Calculated properties

We ran rev-vdW-DF2 on an ordered monolayer of the carboxylic acid C5H10O2 (R-COOH → RCOO* + ½ H2, R = butyl) on bare (110)-oriented molybdenum surface (Γ = 4.77 molecules nm⁻², 1/cell) (remark: this kind of calculation missed its lab check; such changes were mostly too negative; a carboxylate has bent over, and binds through its carbon too) and found that its work function change upon coating is -0.91 eV.
We ran rev-vdW-DF2 on an ordered monolayer of the phosphonic acid C11H26NO3P (R-PO(OH)2 → RPO3H* + ½ H2, R = 11-aminoundecyl) on bare (111)-oriented copper surface (Γ = 3.64 molecules nm⁻², 1/cell) (remark: this kind of calculation missed its lab check; such changes were mostly too negative) and found that its work function change upon coating is -1.92 eV.
We ran rev-vdW-DF2 on an ordered monolayer of the alcohol C10H5F17O (R-OH → RO* + H*, R = 1H,1H,2H,2H-perfluorodecyl, H* on a surface anion) on α-Al2O3 (surface orientation (0001), no adsorbates) (Γ = 3.41 molecules nm⁻², 2/cell) (remark: this kind of calculation missed its lab check; such changes were mostly too negative) and found that its work function change upon coating (vacuum level shift, no band bending) is 1.02 eV.
When an ordered monolayer of the thiol C2H6S (R-SH → RS* + H*, R = ethyl, H* on a surface anion) on bare monoclinic HfO2(001) (3.79 molecules per nm², 1 per cell) is calculated with BEEF-vdW on rev-vdW-DF2 geometries (remark: this kind of calculation missed its lab check; such changes were mostly too negative), the work function change upon coating (vacuum level shift, no band bending) is -1.14 eV.
When an ordered monolayer of the sulfonic acid C18H38O3S (R-SO3H → RSO3* + ½ H2, R = octadecyl) on bare (0001)-oriented ruthenium surface (Γ = 3.17 molecules nm⁻², 1/cell) is calculated with BEEF-vdW on rev-vdW-DF2 geometries (remark: this kind of calculation missed its lab check; such changes were mostly too negative), the work function change upon coating is -2.27 eV.
We ran optB88-vdW on rev-vdW-DF2 geometries on an ordered monolayer of the phosphonic acid C8H19O3P (R-PO(OH)2 → RPO3H* + H*, R = octyl, H* on a surface anion) on bare rutile TiO2(110) (Γ = 5.23 molecules nm⁻², 2/cell) (remark: this kind of calculation missed its lab check; sensitive to the slab's thickness; such changes were mostly too negative; not every molecule is bonded to the surface; protons moved, so the layer isn't quite the equation's product) and found that its work function change upon coating (vacuum level shift, no band bending) is -1.15 eV.
When an ordered monolayer of the thiol C10H5F17S (R-SH → RS* + ½ H2, R = 1H,1H,2H,2H-perfluorodecyl) on bare W(110) (2.83 molecules per nm², 1 per cell) is calculated with BEEF-vdW on rev-vdW-DF2 geometries (remark: this kind of calculation missed its lab check; such changes were mostly too negative), the work function change upon coating is -0.02 eV.